Simulation summary

We ran DFT (PBEsol) on ScPd₂CuGa₂ (#164) and found that its density of states within about 0.2 eV of the Fermi energy is 0.435 states/eV per atom, its Hill shear modulus is 20.57 GPa, its polycrystalline Young's modulus (Hill) is 58.56 GPa, its C11 is 229.5 GPa, its C12 is 130.4 GPa and its C13 is 89.41 GPa.

When Mg2AlSi (Amm2) (on the lattice of Mg2GaSi) is calculated with r2SCAN meta-GGA, the density of states within about 0.2 eV of the Fermi energy is 0.208 states/eV per atom, the avg. Fermi velocity v_F is 8.750 10⁵ m/s, the direction-averaged ω_p is 4.985 eV and the orientationally averaged ρλ figure of merit is 19.55 10⁻¹⁶ Ω m².

We ran r²SCAN+SOC on LaW₂Si₂C (#123) and found that its density of states within about 0.2 eV of the Fermi energy is 0.369 states/eV per atom.

When RhCu₂Al₂ (#156) is calculated with TASK, the density of states within about 0.2 eV of the Fermi energy is 0.384 states/eV per atom.

We ran r²SCAN+SOC on Zr₄BN₃ (#221) and found that its density of states within about 0.2 eV of the Fermi energy is 0.300 states/eV per atom.

We ran r2SCAN meta-GGA on Hf3TiC4 (Pmmm) and found that its density of states within about 0.2 eV of the Fermi energy is 0.123 states/eV per atom.

When Mn₃Co (#221) is calculated with DFT (PBEsol) (remark: doubtful), the density of states within about 0.2 eV of the Fermi energy is 1.379 states/eV per atom, the avg. Fermi velocity v_F is 2.869 10⁵ m/s, the Hill shear modulus is 152.5 GPa, the polycrystalline Young's modulus (Hill) is 393.1 GPa, the C11 is 418.2 GPa and the C12 is 255.9 GPa.

We ran DFT (PBEsol) on Nb4Mn (I4/m) (+3% biaxial strain in the (001) plane) and found that its density of states within about 0.2 eV of the Fermi energy is 0.894 states/eV per atom, its energy relative to the unstrained structure is 24.62 meV atom⁻¹ and its average of the two in-plane principal stresses (tension taken as positive) is 7.767 GPa.

We ran LDA+SOC on AgCuSb (F-43m) (-4.5% biaxial strain in the (001) plane) and found that its density of states within about 0.2 eV of the Fermi energy is 0.354 states/eV per atom and its avg. Fermi velocity v_F is 8.985 10⁵ m/s.

We ran HISS on YPt₂Au₃ (#44) and found that its density of states within about 0.2 eV of the Fermi energy is 0.196 states/eV per atom.

When SrPbCu2As2 (P-3m1) is calculated with r2SCAN meta-GGA, the density of states within about 0.2 eV of the Fermi energy is 0.181 states/eV per atom.

We ran WC on PdTe₅ (#10) (shear strain of +5.4% between the [100] and [010] directions) and found that its density of states within about 0.2 eV of the Fermi energy is 0.422 states/eV per atom, its energy relative to the unstrained structure is 9.095 meV atom⁻¹ and its τ is 1.948 GPa.